Zr2FePtSb2 [I-42d]; r2SCAN + spin-orbit coupling; spin-splitting energy ΔE (VB) 7 meV; VB spin-splitting coefficient α 0.16 eV Å; spin splitting of the conduction band 3 meV
cesium potassium calcium bromide (CsK2CaBr5) [No. 71]; r2SCAN + spin-orbit coupling; spin-splitting energy ΔE (VB) 0.00 meV; VB spin-splitting coefficient α 0.00 eV Å; spin splitting of the conduction band 0.00 meV; conduction-band spin-splitting coefficient α 0.00 eV Å
ZnNa2Si2O6 [No. 15]; r2SCAN + spin-orbit coupling; spin-splitting energy ΔE (VB) 0.00 meV; VB spin-splitting coefficient α 0.00 eV Å; spin splitting of the conduction band 0.00 meV; conduction-band spin-splitting coefficient α 0.00 eV Å
silver bismuth scandium selenide (Ag2BiScSe4) [No. 10]; r2SCAN + spin-orbit coupling; spin-splitting energy ΔE (VB) 0.00 meV; VB spin-splitting coefficient α 0.00 eV Å; spin splitting of the conduction band 0.00 meV; conduction-band spin-splitting coefficient α 0.00 eV Å